TaW2MoN4 (P-3m1, no. 164) (under biaxial strain of -0.8% in the (0001) plane) was studied in GGA-PBEsol, where its density of states within about 0.2 eV of the Fermi energy equals 0.412 states/eV per atom, its strain energy equals 3.182 meV per atom and its half-trace of the in-plane stress tensor (compression negative) equals -6.122 GPa.